Computed values

B2 AuY (Pm-3m) by LDA (VWN) -> density of states within about 0.2 eV of the Fermi level 0.616 states/eV per atom, mean Fermi velocity 6.050 10⁵ m/s
MoIrCoNi (Pmmm) by GGA-PBE -> density of states within about 0.2 eV of the Fermi level 1.074 states/eV per atom, mean Fermi velocity 2.434 10⁵ m/s
Bi3AlN4 (P-43m), on the lattice of Y3AlN4 by revPBE -> density of states within about 0.2 eV of the Fermi level 0.447 states/eV per atom
ordered FeCo2In0.5Al0.5 (R-3m) by r²SCAN+rVV10 (remark: doubtful) -> density of states within about 0.2 eV of the Fermi level 0.379 states/eV per atom, spin polarisation near the Fermi level -7.79 %
HfNi2Si2 (I4/mmm), +1% biaxial strain in the (001) plane by r²SCAN -> density of states within about 0.2 eV of the Fermi level 0.469 states/eV per atom, energy relative to the unstrained cell 1.804 meV/atom, mean in-plane stress, positive in tension 2.193 GPa
ordered Ge0.875Sn0.125 (R3) by LDA -> density of states within about 0.2 eV of the Fermi level 0.244 states/eV per atom
TaMoP2Cl2 (P-6m2), at 2 GPa by LDA -> density of states within about 0.2 eV of the Fermi level 0.641 states/eV per atom
Fe2PdCo (P3m1) by GGA-PBEsol -> density of states within about 0.2 eV of the Fermi level 1.099 states/eV per atom, mean Fermi velocity 2.353 10⁵ m/s, spin polarisation near the Fermi level -66.11 %, largest spin moment on one atom 2.692 μB
Ba2FeNbO6 (P4/mmm), +1.6% biaxial strain in the (110) plane by GGA-PBEsol -> density of states within about 0.2 eV of the Fermi level 0.250 states/eV per atom, spin polarisation near the Fermi level -46.25 %, largest spin moment on one atom 3.413 μB, energy relative to the unstrained cell 4.897 meV/atom, mean in-plane stress, positive in tension 3.926 GPa
SnBiSbS4 (R3m), on the lattice of SnBiSbSe4 by rev-vdW-DF2 -> density of states within about 0.2 eV of the Fermi level 0.529 states/eV per atom
hcp La (P63/mmc) by revPBE+D3(BJ) -> density of states within about 0.2 eV of the Fermi level 1.770 states/eV per atom, mean Fermi velocity 3.872 10⁵ m/s
HfZrN2 (P-6m2), -1% biaxial strain in the (0001) plane by GGA-PBE -> density of states within about 0.2 eV of the Fermi level 0.268 states/eV per atom